Simulation summary

The (114) surface of intermetallic LiMg6Cu [I4/mmm, No. 139] was studied in RPBE, where its adsorption energy of H by RPBE equals -0.334 eV, its adsorption energy of CO by RPBE equals -0.63 eV and its adsorption energy of H less that of CO by RPBE equals 0.30 eV.
Within RPBE, the (0001) surface of PdTe2 [P-3m1] is found to have an adsorption energy of H by RPBE of 0.57 eV, an adsorption energy of S by RPBE of 0.57 eV and an adsorption energy of H less that of S by RPBE of 0.00 eV.
The (001) surface of chromium nickel boride (CrNi2B4) [Immm, No. 71] was studied in RPBE, where its adsorption energy of H by RPBE equals 0.01 eV.
The (010) surface of calcium iridate (CaIrO3) [Cmcm, No. 63] (slab: large) was studied in RPBE, where its adsorption energy of H by RPBE equals -0.54 eV, its adsorption energy of CH3 by RPBE equals 1.22 eV and its adsorption energy of H less that of CH3 by RPBE equals -1.77 eV.